Within DFT-r2SCAN, a Zn atom (neighbours O at 1.88, 1.95, 1.97 and 2.08 Å; nearest metal Zn at 2.70 Å; 4.21 Å from the defect) at interstitial H (charge 0; as H on metal; nearest metals Zn at 1.8 Å, Zn at 1.8 Å, Zn at 2.6 Å, Zn at 2.7 Å and Zn at 3.1 Å) in amorphous GaZnO_x (Ga/Zn = 1/5) (remark: a learned potential made the glass; the structure isn't a minimum in HSE06; this form is never the stable one in HSE06) is found to have a s-like net spin within the atom's PAW radius of -0.002 electrons, a p-orbital spin population in the atom's PAW sphere of 0.001 electrons and a n_d↑ − n_d↓ in the atom's PAW sphere of 0.009 electrons.

the gas-phase reaction Al(CH3CH(CH2)CH3)2Br → Al(CH3CH(CH2)CH3)2 + Br was studied in rev-vdW-DF2//PBE0-D3(BJ) (remark: not checked against measurements), where its ΔH_298K of reaction equals 428.8 kJ/mol.

The etch step (*Ge)(*Si)(*SiH)SiF + HF(g) → (*Ge)(*SiH)SiF2 + *SiH (HF breaking the Si-Si back bond; Ge in place of one of the site's Si neighbours) on dimer-reconstructed Si(100)-(2×1) surface with each dimer atom capped by one H (surface unit cell of 1.18 nm²) was studied in r2SCAN+rVV10 (remark: not checked against measurements), where its adsorption energy before reaction (negative if bound) equals -0.38 eV and its reaction energy ΔE_r from the isolated reactants to the product equals -0.90 eV.

Within PBE0-D3(BJ) on a saddle from the learned potential OrbMol-v2, the homogeneous gas-phase protolytic reaction between TiBr4 and HCOOH producing Ti(HCOO)Br3 and HBr (remark: not checked against measurements; DFT didn't confirm this saddle) is found to have a relative electronic energy ΔE of the singlet TS (separated reactants as zero) of 22.2 kJ/mol.

Within PBE0-D3(BJ)//ωB97X-D3(BJ), gas-phase Zr(SiH3)Cl3 fragmenting into Zr(SiH3)Cl2 and atomic chlorine (remark: not checked against measurements) is found to have a bond strength (BDE, 0 K) of 5.10 eV.

Within r2SCAN on r2SCAN+rVV10 geometries, a surface Ru atom (bonded to 9 Ru, and to O of the adsorbate; level with the adsorbate-free surface's top heavy atom; one of 2 alike) beside intact adsorbed benzaldehyde on bare (0001)-oriented ruthenium surface (θ = 0.99 nm⁻²) is found to have a ground-state Bader charge of Ru of 0.10 e, a Bader charge of Ru with the core hole (hole charge included) of -0.18 e and a range of initial-state Ru 3d5/2 core-level shifts among like atoms (max − min) of 0.11 eV.

A C atom (bonded to 3 H and C; one of 2 alike) of gaseous bis(ethylcyclopentadienyl)magnesium (Mg(EtCp)2) (isolated molecule) was studied in r2SCAN on r2SCAN+rVV10 geometries, where its ground-state Bader charge of C equals 0.04 e, its Bader charge of C with the core hole (hole charge included) equals -1.08 e and its range of initial-state C 1s core-level shifts among like atoms (max − min) equals 0.13 eV.

An In atom (bonded to 5 O; to 6 O without the defect; 2.35 Å from the defect) at an O vacancy (charge +2; the missing O was bonded to 2 In and 2 Zn; nearest metals Zn at 2.1 Å, In at 2.3 Å, In at 2.4 Å, Zn at 2.6 Å and Ga at 3.2 Å) in amorphous InGaZnO4 was studied in HSE06 on r2SCAN geometries (remark: such values missed their lab check, which had only other elements; a learned potential made the glass), where its nuclear quadrupole interaction constant C_Q(¹¹⁵In) equals 226 MHz.

AlN in the flat-layer P6_3/mmc-type hexagonal structure (planarity imposed), 8.33% of cation sites occupied by B (in-plane lattice fixed to that of wurtzite (0001) at +3% biaxial strain, one Al44B4N48 special quasirandom structure) was studied in r2SCAN+rVV10, where its mean Bader charge on Al atoms equals 2.52 e, its mean Bader charge on B atoms equals 2.28 e and its mean Bader charge on N atoms equals -2.50 e.

The reaction Si-C + NH3 → Si-NH2 + H-C of one molecule with one Si-C bond in amorphous Si28B24N54C8H10 cell representing SiBCN with 8 at.% H (for one representative 1.82 Å Si–C bond, attacked Si coordinated by 3 N and 1 C, leaving C by 2 B and 2 Si, at 104°, 111° and 119° to the breaking bond) was studied in PBE0-D3(BJ) on r2SCAN+rVV10 geometries (remark: not checked against measurements; the glass is a bond-switching model; other bonds change too; this glass's gap and easiest reactions may be those of defects), where its ΔE(free molecule + empty glass → pre-reaction complex) equals 8.02 eV.

Within DFT-PBEsol, Cu solute at the Σ5(310)[001] STGB in fcc Ir (areal solute density 1/0.94 nm⁻²) (remark: the same calculation in r2SCAN missed its lab check) is found to have an E_seg at the most favorable segregation site, relative to a substitutional site in bulk Ir (negative if bound) of -0.23 eV.

Si-terminated tetragonal MoSi2(112) with one Mo atom 3.1 Å below the surface replaced by H (H sits at the side of the vacancy, whose formation is included) was studied in RPBE on rescaled rev-vdW-DF2 geometries (remark: the same calculation in rev-vdW-DF2 missed its lab check on pure metals), where its substitution energy (H taken from gaseous ½ H2, Mo returned to solid Mo) equals 3.45 eV and its segregation energy E_seg with respect to the same type of site at a depth of 5.0 Å (negative if this site is favoured) equals -0.49 eV.

2H-WS2 (P63/mmc) substitutionally doped with chlorine to 3.7×10²⁰ cm⁻³ (1% of the sulfur sites) (bulk layered material, ordered neutral dopants, lattice constants fixed at pristine r2SCAN+rVV10 values, SOC neglected) was studied in r2SCAN on r2SCAN+rVV10 geometries (remark: not checked against measurements; its carriers are neither clearly free nor bound), where its conduction electron group velocity as a fraction of the undoped band's at the filling level for one electron per dopant atom, corrected for folding by the dopant superlattice equals 0.78, its unfolded conduction band (CB) weight at the Fermi level for an electron density equal to the dopant density equals 65 %, its relative Cl weight in conduction-band states at the one-electron-per-dopant filling level equals 4.1 % and its projection of the pristine host conduction band onto the atom the dopant replaces, at the Fermi energy assuming one electron per dopant equals 0.3 %.

Within DFT-r2SCAN, an O vacancy near the interface of amorphous HfO2 on amorphous InGaZn4O7 (2.9 Å into the amorphous InGaZn4O7 from interface 2, total charge +2, reaction: H in the O vacancy + H on a nearby anion → the vacancy + H2) (remark: one path at one site in one model; the reactants have a lower arrangement; not checked against measurements) is found to have an energy barrier from the initial state to the transition state of 0.70 eV and an energy of the final state relative to the initial state of 0.61 eV.

Within DD-PBE0 on r2SCAN geometries, an extra Al atom in borosilicate glass with four B to 15 Si (charge 0, mean over cells) (remark: not checked against measurements; the glass is a bond-switching model; charge or spin leaves the guest in some cells; a lower path may be missing) is found to have a diffusion barrier for 10 Å of travel starting at the global-minimum site of 2.47 eV.

Within r2SCAN+rVV10, europium-doped tetragonal HfO2 (space group P42/nmc) with Eu on 12.5% of its cation sites and compensating vacancies on 3.12% of its O sites (fully relaxed, single Hf28Eu4O62 SQS) (remark: the tetragonal cell is distorted, and is tetragonal only on average) is found to have an effective coordination number (ECN) of Eu of 7.8, a mean bond length at Eu sites of 2.375 angstrom, an effective coordination number (ECN) of Hf of 6.6, a mean bond length at Hf sites of 2.132 angstrom, an effective coordination number (ECN) of O of 3.4 and a mean bond length at O sites of 2.153 angstrom.

the reaction Mo(CH2CHCH2)(Cp)* → Mo(Cp)* + CH2CHCH2* on Mo(321) was studied in r2SCAN+rVV10//rev-vdW-DF2 (remark: this method puts whole depositions too far uphill), where its reaction energy with each species adsorbed separately equals -0.12 eV.

the Ti + Mo system (two neutral atoms in free space) (energies in the center-of-mass system, collision at zero impact parameter, lowest state found) was studied in scalar-relativistic r2SCAN (remark: not checked against measurements; r2SCAN's free Ti atom has a configuration that isn't the lowest in CCSD(T)), where its distance of closest approach r_0 at E = 1 eV equals 1.579 angstrom, its distance of closest approach r_0 at E = 3 eV equals 1.519 angstrom, its distance of closest approach r_0 at E = 10 eV equals 1.389 angstrom, its distance of closest approach r_0 at E = 30 eV equals 1.224 angstrom and its distance of closest approach r_0 at E = 100 eV equals 1.003 angstrom.

Within transition-state theory on rev-vdW-DF2//r2SCAN+rVV10, the reaction OH* + Si(OH)(OtBu)3 → C12H27O4Si* + H2O (Si(OH)(OtBu)3 = tris(tert-butoxy)(hydroxy)silane) on SiOCH model surface of methylated a-SiO2 (2.8 Si-CH3/nm², 1.4 OH/nm²) (at a gas pressure of 10 Pa, in a 1.45 nm² simulation cell) (remark: this method missed its lab check on sticking probabilities; one patch of a glass that a learned potential made; the slab may have a lower form; with estimated vibrations) is found to have a base-10 logarithm of the per-site net rate in s⁻¹ at 150 °C, assuming no competing reactions of -9.6, a base-10 logarithm of the per-site net rate in s⁻¹ at 250 °C, assuming no competing reactions of -8.6, a base-10 logarithm of the per-site net rate in s⁻¹ at 350 °C, assuming no competing reactions of -7.9 and a base-10 logarithm of the per-site net rate in s⁻¹ at 450 °C, assuming no competing reactions of -7.4.

HfO2 in the P21/c phase with Zr/(total cations) = 75% and the dopants filling adjacent cation sheets one at a time perpendicular to the polar cell's a axis (Zr24Hf8O64 cell at its equilibrium lattice parameters) was studied in r2SCAN+rVV10, where its mean Bader charge on Zr atoms equals 2.68 e, its mean Bader charge on Hf atoms equals 2.72 e and its mean Bader charge on O atoms equals -1.35 e.

the gas-phase reaction AlHBr2 → AlBr2 + H was studied in CCSD(T)//PBE0-D3(BJ) (remark: not checked against measurements), where its ΔH_298K of reaction equals 347.2 kJ/mol.

Within transition-state theory on optB88-vdW//r2SCAN+rVV10, HfI4 adsorbed on a full inhibitor layer of ethanol (bound by EtOH + OH* → C2H5O* + H2O; 5.9 per nm²) on a-HfO2 slab with 6.7 surface OH per nm² (at a gas pressure of 10 Pa, in a 1.19 nm² simulation cell) (remark: not checked against measurements; one patch of a glass that a learned potential made; with estimated vibrations) is found to have a log10 of the equilibrium fractional coverage of the molecular (non-dissociated) precursor state at 250 °C, ignoring its reactions of -6.1.

Within rev-vdW-DF2 with HSE06 band edges, a Mg dopant on a Ta site (Mg_Ta) in LiNbO3-type lithium tantalate (Δμ_i = 0 for all elements, relative to the elemental phases) (remark: not checked against measurements) is found to have an E_form (E_F at midgap) of 4.54 eV and a preferred defect charge q with the electron chemical potential at mid-gap of -3 e.

Within DFT-r2SCAN, Mg-doped rocksalt Al0.67Sc0.33N with 18.8% cation substitution and charge-compensating vacancies on 6.25% of the nitrogen sites (fully relaxed, single Al23Sc16Mg9N45 SQS) (remark: not checked against measurements) is found to have a cell parameter a of 4.299 angstrom.